| crystal | case | method | remark | energy of the transition state less that on the clean surface, both relative to the gas [eV] |
|---|---|---|---|---|
| reaction RuCp2* → Ru(Cp)* + (Cp)* on Ru(10-15) precovered with 8.9 NH per nm² | surface cell area 1.69 nm² | rev-vdW-DF2 | this method missed its lab check on clean surfaces' barriers; it binds differently on the clean surface | 3.86 |